DFT results

CrNb3S6 (space group P6322) | PBE | density of electronic states g(E) within roughly 0.4 eV on either side of the Fermi level: 0.218 states/eV per atom | spin polarization around the Fermi energy: 71.66 % | maximum local spin moment: 3.102 μB
MoNiSi, (110) film, about 10 Å thick (on the ordered crystal's own axes), with Nb for the outermost Mo | PW91 | magnetic moment: 0.1 Bohr magnetons per atom
Sb2SeSTe (space group P2/m) | PBE+D3(BJ) | cell volume per atom: 27 Å^3/atom
β-pyrochlore Os2CsO6, neutral missing osmium atom, 36-atom cell, from the pure elements | rev-vdW-DF2 (remark: doubtful: it includes the strain energy of another functional's geometry) | formation enthalpy: 3.7 eV
Sn2Ge2Se2STe (space group Pm) | LDA | electron band mass: 0.29 m_0
TiO2 (space group P3121), F substituting for O, 1 in 18 | PBE | ΔE_sub: 0.7 eV
Bi7AsSe4 (space group No. 156), neutral missing selenium atom (site 1 of 4), 36-atom cell | PBE (remark: doubtful) | density of electronic states g(E) within roughly 0.4 eV on either side of the Fermi level: 0.340 states/eV per atom
CrTiN2 (space group No. 174) | PET-OMat-S (machine-learned potential) | elastic constant C44: 109.3 GPa | highest phonon frequency at q = 0 for the cell used in the calculation: 657.9 1/cm
ordered NiP0.5As0.5(11-20) (space group No. 187), 5.2 Å film | LDA | workfunction: 5.1 eV
AlGa2As3 (space group No. 8), neutral arsenic-on-gallium antisite defect, 30-atom cell, from the pure elements | PBE (remark: doubtful) | formation enthalpy: 1.8 eV
ordered Cd0.5Hg0.5S(11-20) (space group No. 160), 4.1 Å film | HSE06@PBE | ionization potential: 6.3 eV
Sn2ZnNiMg2(11-20) (space group No. 160), 8.7 Å film | PET-OMat-S (machine-learned potential) | surface energy σ: 0.8 J/m2